Computed values

1. Y2MnPt3Al4 (C222), Tl substituting for Al (site 2 of 3), 1 in 12: r2SCAN meta-GGA unit cell dimension a 5.885 Å, lattice parameter b 5.884 Å, c-axis lattice parameter 10.80 Å, average nearest-neighbor distance at the 4-coordinate dopant site 2.726 Å, relative change in volume per atom 1.748 %
2. Sr-Mg-Y compound SrMg4Y3 (P4/mmm): r2SCAN meta-GGA unit cell dimension a 5.530 Å, c-axis lattice parameter 7.757 Å
3. TiRh4Zn2Al (P4/mmm), Hf substituting for Ti, 1 in 4: r2SCAN meta-GGA unit cell dimension a 4.248 Å, c-axis lattice parameter 6.058 Å, average nearest-neighbor distance at the 8-coordinate dopant site 2.667 Å, relative change in volume per atom 1.216 %
4. CoPt5 (Amm2): DFT (PBEsol) unit cell dimension a 4.545 Å, lattice parameter b 2.718 Å, c-axis lattice parameter 14.12 Å